r²SCAN predicts that orthorhombic BaMg2SSe2 (space group Imm2) has a Γ-point frequency of the computational cell's topmost phonon branch of 310.0 cm^-1 and an enthalpy of mixing ΔH_mix from the Immm end members BaMg2S3 and BaMg2Se3 of 1.286 meV per atom. PET-OMAD-S (machine-learned potential) gives cubic Ba3Ge4Mg5 (space group P-43m) a Γ-point frequency of the computational cell's topmost phonon branch of 212.5 cm^-1. PET-OMat-S (machine-learned potential) predicts that NiSn2 (space group I4/mcm) has a Γ-point frequency of the computational cell's topmost phonon branch of 160.4 cm^-1. r²SCAN predicts that Nb4Co3Ir5 (space group P2/m) (remark: doubtful) has a Γ-point frequency of the computational cell's topmost phonon branch of 346.3 cm^-1. r²SCAN predicts that hexagonal ClRb (space group P63/mmc) has a Γ-point frequency of the computational cell's topmost phonon branch of 146.8 cm^-1. LDA gives tetragonal SSeZn2 (space group I-42d) a Γ-point frequency of the computational cell's topmost phonon branch of 335.2 cm^-1. rigid-ion Morse (force field) predicts that ZrSnO4 (space group C2/m) has a Γ-point frequency of the computational cell's topmost phonon branch of 931.2 cm^-1 and an enthalpy of mixing ΔH_mix from the C2/m end members SnO2 and ZrO2 of -0.795 meV per atom. HSE gives tetragonal GePbSn8 (space group P4/m) a Γ-point frequency of the computational cell's topmost phonon branch of 107.0 cm^-1. EAM (force field) gives Ti3MoCo2 (space group P4/mmm) a Γ-point frequency of the computational cell's topmost phonon branch of 294.9 cm^-1. SevenNet-0+D3(BJ) (machine-learned potential) predicts that orthorhombic MgO4SiZn (space group Cmc21) has a Γ-point frequency of the computational cell's topmost phonon branch of 839.6 cm^-1. PET-OMat-S (machine-learned potential) predicts that orthorhombic AgAuZnZr (space group Imm2) has a Γ-point frequency of the computational cell's topmost phonon branch of 187.4 cm^-1. r²SCAN predicts that monoclinic Ba2Cu2HfSe5 (space group C2/m) has a Γ-point frequency of the computational cell's topmost phonon branch of 208.4 cm^-1. r²SCAN gives monoclinic Au2BiCsK3Sb (space group Pm) a Γ-point frequency of the computational cell's topmost phonon branch of 169.2 cm^-1 and an enthalpy of mixing ΔH_mix from the Pm end members CsK3Au2Sb2 and CsK3Au2Bi2 of 1.264 meV per atom. HSE06+D3(BJ) gives orthorhombic ClGaO (space group Pmmn) a Γ-point frequency of the computational cell's topmost phonon branch of 758.3 cm^-1. r²SCAN gives Mg3ZnTe4 (space group Cm) a Γ-point frequency of the computational cell's topmost phonon branch of 284.6 cm^-1. optB88-vdW predicts that rhombohedral Au6GeRb2Si (space group R3m) has a Γ-point frequency of the computational cell's topmost phonon branch of 323.6 cm^-1.